When an O atom (bonded to 1 In, 1 Ga and 2 Zn; 3.30 Å from the defect) at an O vacancy (charge +2; the missing O was bonded to 1 In and 2 Ga; nearest metals In at 2.5 Å, Ga at 2.6 Å, Ga at 2.8 Å, Zn at 3.3 Å and Zn at 3.3 Å) in InGaZnO4 in a low-density amorphous state at 4.75 g/cm³ is calculated with HSE06 on r²SCAN geometries (remark: such values missed their lab check; a learned potential made the glass; the sign means little, as η is near 1), the quadrupole coupling C_Q of ¹⁷O is -2.54 MHz.